First-principles data

clean Cu(111), ordered monolayer of the phosphonic acid C10H6F17O3P (R-PO(OH)2 → RPO3H* + ½ H2, R = 1H,1H,2H,2H-perfluorodecyl), 3.64 molecules per square nanometre, with 2 in the computational cell by rev-vdW-DF2 (remark: this kind of calculation missed its lab check) => monolayer height, measured from the uncoated surface's highest atom to the molecules' highest atom with H omitted 15.6 Å